DFT results

formula & case & functional & remark & segregation energy from its most stable site in bulk Ru (negative if bound) (most stable site) [eV] \\
\hline
Si solute at the (11-23)[1-100] STGB in hcp Ru & solute coverage 1.21 atoms/nm² & RPBE & the same calculation in r2SCAN missed its lab check & -0.97 \\